A neutral Te-site vacancy in rock-salt lead(II) telluride (Fm-3m) (supercell size: 32 atoms, chemical potential limit: Te-rich) was studied in DFT (PBE) (remark: doubtful: it includes the strain energy of another functional's geometry), where its formation energy equals 1.82 eV.
Within PBE+D3, the trigonal InAlN2(11-20) surface (P3m1) (9.9 Å thick layer) is found to have an electron affinity of 4.01 eV.